We ran r²SCAN on a CuPt$_{2}$Sr$_{3}$(101) slab [Pnma] and found that its surface energy is 0.6 J/m2.
When a Ga$_{8}$Ba$_{4}$Ge$_{15}$(110) slab [I-42m] is calculated with r²SCAN (remark: may be polar), the surface energy is 0.9 J/m2.
When a CdAs$_{2}$O$_{6}$(10-11) slab [P-31m] is calculated with r²SCAN, the surface energy is 0.9 J/m2.
When a GaNi$_{6}$Nb(100) slab [Pm-3m] (without spin polarization) is calculated with r²SCAN, the surface energy is 2.4 J/m2.
When a Sn$_{2}$Ag$_{3}$Si$_{3}$P$_{6}$(111) slab [I-43m] is calculated with r2SCAN+rVV10 (remark: may be polar), the surface energy is 1.1 J/m2.
When a Ni$_{4}$SrO$_{8}$(01-15) slab [R-3m] is calculated with r2SCAN+U+rVV10, the surface energy is 1.0 J/m2.
We ran r²SCAN on the (10-11) surface of Ag4ScSn3Te8 [R-3m] and found that its surface energy is 0.3 J/m2.
When the (110) surface of Ba2Ag2O5 [P42/m] is calculated with r²SCAN, the surface energy is 0.6 J/m2.
When a SnHgAg$_{2}$Se$_{3}$S(110) slab [Cm] is calculated with r2SCAN+rVV10, the surface energy is 0.4 J/m2.
We ran r2SCAN+rVV10 on a TiSb$_{2}$(102) slab [Pnma] and found that its surface energy is 1.0 J/m2.
When a Ga$_{2}$Te$_{5}$(101) slab [I4/m] is calculated with r2SCAN+rVV10, the surface energy is 0.4 J/m2.
When a Ga$_{9}$As$_{8}$N(1-11) slab [P1] is calculated with r²SCAN (remark: may be polar), the surface energy is 0.8 J/m2.
When a SnGe$_{9}$(341) slab [I-4] is calculated with r2SCAN+rVV10, the surface energy is 1.2 J/m2.
When a Sn$_{3}$Be$_{2}$Se$_{3}$S$_{3}$Br$_{4}$(102) slab [P2/m] is calculated with r²SCAN, the surface energy is 0.1 J/m2.
We ran r²SCAN on a Tl$_{3}$Pd$_{5}$(22-1) slab [C2/c] and found that its surface energy is 1.0 J/m2.
We ran r²SCAN on the (40-1) surface of Hf3TiWC4 [Cm] and found that its surface energy is 1.9 J/m2.
When a Ta$_{2}$HfScBa$_{4}$O$_{12}$(10-14) slab [R-3m] is calculated with r²SCAN, the surface energy is 1.2 J/m2.
When a Tl$_{2}$PdCs$_{2}$(112) slab [I4/mmm] is calculated with r2SCAN+rVV10 (remark: perhaps lowered by a distortion), the surface energy is 0.3 J/m2.
When a Fe$_{2}$Mn$_{6}$V$_{7}$(100) slab [P2/m] is calculated with r²SCAN, the surface energy is 2.3 J/m2.
We ran r²SCAN on the (104) surface of LiCaAlN2 [P21/c] and found that its surface energy is 1.0 J/m2.
We ran r²SCAN on the (100) surface of Cu2Au2O3 [I41/amd] and found that its surface energy is 0.9 J/m2.
When a Pd$_{7}$Mn$_{6}$Ge$_{5}$(110) slab [Imm2] is calculated with r²SCAN, the surface energy is 1.2 J/m2.
We ran r2SCAN+D4 on a TiAlTe$_{3}$Cl(0001) slab [P-3m1] and found that its surface energy is 0.1 J/m2.
We ran r²SCAN on an IrGa$_{23}$In$_{8}$O$_{48}$(11-1) slab [P1] and found that its surface energy is 0.7 J/m2.
When the (103) surface of Ca2LaReO4(PO4)2 [I41/amd] is calculated with r²SCAN, the surface energy is 0.5 J/m2.
When a Sn$_{2}$Hf$_{8}$Sc$_{2}$N$_{9}$(0001) slab [R-3m] is calculated with r²SCAN, the surface energy is 0.3 J/m2.
When a Zn$_{3}$MgO$_{4}$(230) slab [Pmn2$_{1}$] is calculated with r²SCAN, the surface energy is 1.2 J/m2.
We ran r2SCAN+rVV10 on a LiSbTe$_{2}$(10-10) slab [P-3m1] and found that its surface energy is 0.4 J/m2.
When the (0001) surface of TiTa2Au2C2 [R-3m] is calculated with r²SCAN, the surface energy is 1.1 J/m2.
When a Nb$_{4}$O$_{5}$(101) slab [P4$_{2}$/nmc] is calculated with r2SCAN+rVV10, the surface energy is 2.1 J/m2.
We ran r²SCAN on a Ga$_{7}$CuGd$_{8}$O$_{24}$(100) slab [P2$_{1}$/c] and found that its surface energy is 1.5 J/m2.
We ran PBEsol on an InLa$_{4}$RbTe$_{4}$(001) slab [P2/m] and found that its surface energy is 0.4 J/m2.